(001) titanium surface (Fm-3m), 10.3 Å film by PBEsol (remark: doubtful: it includes the strain energy of another functional's geometry) → surface energy 1.77 J/m²; vs lab value: Ti (phase not stated): mean surface energy 1.7 J/m² (high temperature, printed temperature unit doubtful)
(10-10) LaPd2Zn surface (P6_3/mmc), 7.6 Å film by r2SCAN (remark: doubtful: it includes the strain energy of another functional's geometry) → surface energy 1.49 J/m²
Co2GeSi (P21), (100) surface, 4.5 Å film by SevenNet-0 (machine-learned potential) → surface energy 1.05 J/m²
(100) ScNbSi2 surface (Pmn2_1), 7.3 Å film by PET-OMat-S (machine-learned potential) → surface energy 1.66 J/m²
(110) tungsten diphosphide surface (C2/m), 5.8 Å film by PBEsol → surface energy 1.60 J/m²
(11-20) alpha-nickel(II) sulfide surface (P6_3/mmc), 5.1 Å film by r2SCAN → surface energy 0.58 J/m²
(11-20) ordered Al0.5Ga0.5N surface (P3m1), 7.9 Å film by PET-MAD-S 1.6 (machine-learned potential) → surface energy 2.18 J/m²
(11-20) NiCuAl3 surface (P3m1), 6.1 Å film by PET-OMat-S (machine-learned potential) → surface energy 1.39 J/m²
(11-20) PbSnSTe surface (R3m), 8.6 Å film by PET-OMAD-S (machine-learned potential) → surface energy 0.29 J/m²
(11-20) GeSiCSn surface (P3m1), 7.4 Å film by PBE (remark: doubtful: it includes the strain energy of another functional's geometry) → surface energy 0.81 J/m²
(100) molybdenum diarsenide surface (C2/m), 7.9 Å film by PBE (remark: doubtful: it includes the strain energy of another functional's geometry) → surface energy 1.10 J/m²
PbTe (P63/mmc), (010) surface, 7.7 Å film by PBEsol → surface energy 0.28 J/m²